Computed values

compound & symmetry & system & functional & remark & result \\
\hline
ordered SnCdS₀.₅TeSe₀.₅ & Pm & - & HSE06 hybrid DFT & - & mean density of states in a window of roughly ±0.2 eV centred on EF 0.109 states/eV per atom \\
HgRh2NiC & P4/mmm & - & r2SCAN meta-GGA & without LO-TO splitting & highest-frequency Γ mode without LO–TO splitting 411 cm^-1 \\
Y2ZrAg3 & P-3m1 & - & N12 & - & volume 22.1 Å^3/atom \\
Rb3Cd2Cl7 & I4/mmm & - & r2SCAN+rVV10 & - & conduction-band effective mass 0.44 m0 \\
ordered InP₀.₈As₀.₂ & Imm2 & - & r2SCAN meta-GGA & - & volume 26.3 Å^3/atom \\
AgCu & R3̄m & in the PtCu lattice & WC & - & mean density of states in a window of roughly ±0.2 eV centred on EF 0.269 states/eV per atom; average vF 12.71 10⁵ m/s; ħω_p (directional average) 9.242 eV; basal-plane Drude plasma energy ħω_p 9.288 eV; intraband plasma energy for polarisation parallel to the c axis 9.149 eV; mean ρ0 × λ over crystal directions 7.461 10⁻¹⁶ Ω m² \\
CdHg2Zn2Se5 & R3m & - & r2SCAN meta-GGA & without LO-TO splitting & highest-frequency Γ mode without LO–TO splitting 229 cm^-1 \\
BeCdZn3Se5 & Imm2 & - & DFT (PBEsol) & - & volume 22.2 Å^3/atom \\
ordered InAl₀.₅Ga₀.₅Se₃ & P1 & at a pressure of 8 GPa & r2SCAN meta-GGA & - & longest Al bond length in the first coordination shell 2.394 Å; volumetric strain -16.15 % \\
RbPbIrH6 & P3m1 & - & PET-OMat-S (machine-learned potential) & - & bulk modulus B 23 GPa \\
VMo & Fd-3m & - & r2SCAN meta-GGA & without LO-TO splitting & highest-frequency Γ mode without LO–TO splitting 300 cm^-1 \\
ordered Sr₁.₅Ca₀.₅Pt₃Cu & R3m & - & DFT (PBEsol) & - & vL (polycrystal) 3.987 km/s; isotropic aggregate VS 2.074 km/s; elastic Debye temperature θD 260.7 K \\
Ag3InGa2O6 & C2/m & - & r2SCAN+D4 & - & largest normal-mode wavenumber at the simulation cell's Brillouin-zone center 660.7 cm^-1; mixing energy relative to AgInO₂ and AgGaO₂ in the R3̄m structure 15.14 meV/atom \\
AlCV₂ MAX phase & - & under uniaxial strain of -1% in the [112̄0] direction & DFT-LDA & - & mean density of states in a window of roughly ±0.2 eV centred on EF 0.538 states/eV per atom; ΔE vs. the undeformed cell 1.304 meV/atom; σ_uniaxial (tensile > 0) -3.426 GPa \\
HfIrRh₂ & P4/mmm & - & rev-vdW-DF2 & - & volume 15.1 Å^3/atom \\
AuPSr₂ & Fm3̄m & - & PBEsol+D3 & - & calculated Eg^dir 0.885 eV \\
ZrSe2I2 & C2/m & +2% biaxial strain in the (001) plane, other dimensions held & evGW@r2SCAN & - & calculated VBM–CBM gap 2.66 eV \\
F₆FeV & R3̄ & biaxially strained by -1% in the (0001) plane & r2SCAN meta-GGA & doubtful: the reference from which the result counts may be unsound & ΔE vs. the undeformed cell -27.65 meV/atom \\
Ta3In & P4/mmm & +2.4% biaxial strain in the (100) plane & HSE06 hybrid DFT & - & calculated VBM–CBM gap 0.00 eV \\
SnTe & Pnma & biaxially strained by -3% in the (100) plane & r2SCAN+rVV10 & without LO-TO splitting & highest-frequency Γ mode without LO–TO splitting 139 cm^-1 \\
Cs2RuBr6 & Fm-3m & - & r2SCAN meta-GGA & - & unit cell dimension a 10.75 Å; ρ_calc 4.524 g cm⁻³; average nearest-neighbor distance 2.791 Å; mean Br NN distance 2.501 Å \\
AlCa₂Sn₃ & Cm & in the Ca₂Ga₃Al lattice & MACE-MPA-0 (machine-learned potential) & - & lowest optical-branch frequency at the BZ center (negative for an imaginary mode) 41.54 cm^-1 \\
Al₂CNOSc & R3̄m & under uniaxial strain of +3% in the [112̄0] direction & r2SCAN+rVV10 & - & ΔE vs. the undeformed cell 10.09 meV/atom; σ_uniaxial (tensile > 0) 9.587 GPa \\
Cu2CdSiSTe2Se & Cm & - & TPSS & doubtful: it includes the strain energy of another functional's geometry & formation energy -0.22 eV/atom \\
Hf2Ti2O & P-3m1 & on the lattice of Hf2Zr2O & DFT (PBEsol) & - & mean density of states in a window of roughly ±0.2 eV centred on EF 0.953 states/eV per atom \\
CoRhScSi₂ & I4̄m2 & - & HSE06 hybrid DFT & - & formation energy -0.92 eV/atom \\
YMn2O6 & P-31m & - & r2SCAN meta-GGA & - & lowest optical-branch frequency at the BZ center (negative for an imaginary mode) 154.7 cm^-1 \\
AsBrSe & R3m & in the SbSeBr lattice & HSE06+D3(BJ) & - & calculated VBM–CBM gap 1.42 eV \\
InMgPdTi & P4mm & - & HSEsol & - & volume 17.7 Å^3/atom \\
F₆NO₂P & Cmmm & at a pressure of 1 GPa & HSE06+BSE & - & lowest direct exciton binding energy 2.924 eV; spectral position of the lowest-energy bright exciton 3.921 eV \\
AgCuHf & I4mm & - & SevenNet-l3i5 (machine-learned potential) & - & lowest optical-branch frequency at the BZ center (negative for an imaginary mode) 121.6 cm^-1 \\
γ-H₂Mg & Pbcn & initial structure: Pbcn & DFT-LDA & - & energy relative to the rutile phase -2.47 meV/atom \\